Computed values

r²SCAN gives Ga₆Ti (space group P6₃/mmc, no. 194) an average Bader volume of Ti of 10.7 Å³ and an average Bader volume of Ga of 18.0 Å³. r2SCAN+rVV10 gives MnCu₂Rb₂Te₄ (space group C2/m, no. 12) an average Bader volume of Rb of 28.7 Å³, an average Bader volume of Cu of 15.5 Å³, an average Bader volume of Mn of 12.8 Å³ and an average Bader volume of Te of 41.4 Å³. r2SCAN+rVV10 gives C11H12N4 (space group C2/c) an average Bader volume of C of 9.2 Å³, an average Bader volume of H of 5.9 Å³ and an average Bader volume of N of 17.9 Å³. r²SCAN predicts that PdSmSb₂ (space group P4/nmm, no. 129) has an average Bader volume of Sm of 19.3 Å³, an average Bader volume of Pd of 19.4 Å³ and an average Bader volume of Sb of 29.1 Å³. r²SCAN gives BaAu11Ge (space group C2/m) an average Bader volume of Ba of 23.7 Å³, an average Bader volume of Au of 19.9 Å³ and an average Bader volume of Ge of 14.7 Å³. r²SCAN predicts that BaRhIn2 (space group Cmcm) has an average Bader volume of Ba of 27.6 Å³, an average Bader volume of Rh of 24.4 Å³ and an average Bader volume of In of 26.4 Å³. r²SCAN predicts that SrIn (space group Cmcm) has an average Bader volume of Sr of 23.5 Å³ and an average Bader volume of In of 47.3 Å³. r²SCAN predicts that MnCu5Al2 (space group P4/mmm) has an average Bader volume of Mn of 11.6 Å³, an average Bader volume of Cu of 14.6 Å³ and an average Bader volume of Al of 7.8 Å³. r²SCAN gives Sc₂IO₆ (space group P4₂/mnm, no. 136) an average Bader volume of Sc of 8.5 Å³, an average Bader volume of I of 10.7 Å³ and an average Bader volume of O of 13.6 Å³. r²SCAN gives Ga₉ZnSc₂ (space group P4/mmm, no. 123) an average Bader volume of Sc of 11.4 Å³, an average Bader volume of Zn of 14.5 Å³ and an average Bader volume of Ga of 18.5 Å³. r²SCAN predicts that AlFe₂Y₂ (space group Immm, no. 71) has an average Bader volume of Y of 17.1 Å³, an average Bader volume of Fe of 23.4 Å³ and an average Bader volume of Al of 19.4 Å³. r²SCAN gives TaRu5 (space group Cmmm) an average Bader volume of Ta of 12.4 Å³ and an average Bader volume of Ru of 14.6 Å³.